DFT results

Cleavage along a (111) plane doped with Al at Cu sites in Cu in Fm-3m, cubic (18.09 Al atoms/nm² (1 per primitive in-plane cell), charge-neutral supercell, cleaved between atomic layers 2.06 Å apart) was studied in r2SCAN meta-GGA (remark: this method missed its lab check), where its change in relaxed work of separation per Al atom (bulk-to-surface segregation energy, negative if embrittling) equals -0.22 eV and its relative shift of the relaxed separation work from the pure-crystal value equals -20.1 %.